First-principles data

gas-phase reaction Mo(MeCp)(CO)(NO) + SiH3OH → MoH(OSiH3)(MeCp)(CO)(NO), second reactant: a molecular model of a lone silanol, in its smallest model; surface modeled: silica by ωB97X-D3(BJ) -> d(H–O) of the broken bond in the product 3.48 Å, Mayer bond order (MBO) of the cleaved H–O bond in the product 0.00, Mo-H distance in the product (new bond) 1.69 Å, Mayer bond order between the newly bonded Mo and H atoms in the product 0.78, Mo-O distance in the product (new bond) 2.04 Å, Mayer bond order between the newly bonded Mo and O atoms in the product 0.73
the gas-phase reaction Ru(C6H6) + Si(OH)(NH2)3 → RuH(OSi(NH2)3)(C6H6), second reactant: a molecular model of a silanol on nitride; surface modeled: silicon nitride by ωB97X-D3(BJ) -> d(H–O) of the broken bond in the product 2.42 Å, Mayer bond order (MBO) of the cleaved H–O bond in the product 0.03, Ru-H distance in the product (new bond) 1.60 Å, Mayer bond order between the newly bonded Ru and H atoms in the product 0.92, Ru-O distance in the product (new bond) 1.94 Å, Mayer bond order between the newly bonded Ru and O atoms in the product 0.69
reactant complex of the gas-phase reaction MoCp2 + SiH3OH → MoH(OSiH3)Cp2, triplet; second reactant: a molecular model of a lone silanol, in its smallest model; surface modeled: silica by ωB97X-D3(BJ) -> H–O separation for the bond that undergoes scission in the reaction 0.97 Å, bond order (Mayer) of the H–O bond broken on going from reactants to products 0.89, Mo–H distance (bond formed in the reaction) 2.69 Å, Mo-H Mayer bond order (bond formed by the reaction) 0.05, Mo–O distance (bond formed in the reaction) 3.63 Å, Mo-O Mayer bond order (bond formed by the reaction) 0.00
pre-reaction adduct of MoO2Br2 and SiF(OH)(OSiH3)2 on the gas-phase pathway to MoO(OSiF(OSiH3)2)(OH)Br2, singlet; second reactant: a molecular model of a silanol beside a fluoride; surface modeled: silica by ωB97X-D3(BJ) -> H–O separation for the bond that undergoes scission in the reaction 0.96 Å, bond order (Mayer) of the H–O bond broken on going from reactants to products 0.91, Mo–O distance (bond formed in the reaction) 2.48 Å, Mo-O Mayer bond order (bond formed by the reaction) 0.17, H–O distance (bond formed in the reaction) 2.67 Å, H-O Mayer bond order (bond formed by the reaction) 0.00
the gas-phase protolysis RhCl3 + CH3OH → Rh(CH3O)Cl2 + HCl by ωB97X-D3(BJ) -> d(H–O) of the reacting bond in the second reactant 0.96 Å, MBO of the reacting H–O bond in reactant 2 0.98
transition state of the gas-phase reaction CH3C(O)OH + SiH(NH2)3 → H2 + Si(NH2)3(OC(O)(CH3)), singlet path; second reactant: a molecular model of a hydride on nitride; surface modeled: silicon nitride by ωB97X-D3(BJ) -> bond-breaking H···O distance 1.07 Å, MBO(H–O) for the breaking bond 0.68, bond-breaking Si···H distance 1.64 Å, MBO(Si–H) for the breaking bond 0.61, H–H distance of the bond being formed 1.19 Å, forming H···H Mayer bond order 0.29
gas-phase reaction CoCp(CO) + Si(OH)(NH2)3 → CoH(OSi(NH2)3)Cp(CO), second reactant: a molecular model of a silanol on nitride; surface modeled: silicon nitride by ωB97X-D3(BJ) -> d(H–O) of the broken bond in the product 2.37 Å, Mayer bond order (MBO) of the cleaved H–O bond in the product 0.00, Co-H distance in the product (new bond) 1.44 Å, Mayer bond order between the newly bonded Co and H atoms in the product 0.83, Co-O distance in the product (new bond) 1.87 Å, Mayer bond order between the newly bonded Co and O atoms in the product 0.79
product complex of the gas-phase protolysis Al(CH3CH(CH3)O)(CH3)2 + HCl → Al(CH3)2Cl + CH3CH(CH3)OH, singlet state by ωB97X-D3(BJ) -> H–O distance (bond formed in the reaction) 0.97 Å, H-O Mayer bond order (bond formed by the reaction) 0.93